Computed values

Crystal, Space group, Functional, Remark, ΔH_mix relative to LaN (Fm-3m) and YN (Fm-3m) [meV per atom]
La3YN4, Pm-3m, HSEsol, doubtful: it includes the strain energy of another functional's geometry, 66.78